DFT results

| crystal | symmetry | case | method | remark | result |
|---|---|---|---|---|---|
| orthorhombic copper germanate | No. 51 | Mg incorporated on the Ge sublattice, 1 of 6 replaced | rVV10 | not the ground state | net magnetic moment of the simulation cell (spin only) 4 Bohr magnetons; largest on-site spin moment 0.565 Bohr magnetons |
| Ga₄VO₈ (gallium vanadium oxide) | No. 12 | Si incorporated on the Ga sublattice (4-fold site), 1 of 8 replaced | r²SCAN | - | net magnetic moment of the simulation cell (spin only) 3 Bohr magnetons; largest on-site spin moment 1.241 Bohr magnetons |
| Sc-Hf-Zr-Ti compound ScHf₂Zr₄Ti | No. 123 | vanadium incorporated on the Ti sublattice, 1 of 4 replaced | HSE | doubtful: the cells may be in different spin or electronic states, so their differences needn't come from the stated change | net magnetic moment of the simulation cell (spin only) 0.096 Bohr magnetons |
| LiFeAl₂O₆ (lithium iron aluminum oxide) | No. 12 | Ru incorporated on the Fe sublattice, 1 of 5 replaced | DSH | not the ground state | net magnetic moment of the simulation cell (spin only) 15 Bohr magnetons; largest on-site spin moment 3.714 Bohr magnetons |
| Mg₂CdZnS₄ (magnesium cadmium zinc sulfide) | No. 121 | Bi incorporated on the Cd sublattice, 1 of 4 replaced | r²SCAN | doubtful: the moment doesn't fit the electron count, so bands are partly filled on this k-mesh | net magnetic moment of the simulation cell (spin only) 0.704 Bohr magnetons; largest on-site spin moment 0.222 Bohr magnetons |
| BaMgO₂ (barium magnesium oxide) | No. 152 | neutral Ba vacancy defect, 36 atoms/cell | WC | - | net magnetic moment of the simulation cell (spin only) 2 Bohr magnetons; largest on-site spin moment 0.270 Bohr magnetons |
| paraelectric barium aluminate | - | Cd incorporated on the Al sublattice, 1 of 12 replaced | r²SCAN | - | net magnetic moment of the simulation cell (spin only) 1 Bohr magnetons; largest on-site spin moment 0.174 Bohr magnetons |
| Rb₂MgMnF₆ (rubidium magnesium manganese fluoride) | No. 225 | In incorporated on the Mg sublattice, 1 of 4 replaced | vdW-DF | - | net magnetic moment of the simulation cell (spin only) 19 Bohr magnetons; largest on-site spin moment 4.629 Bohr magnetons |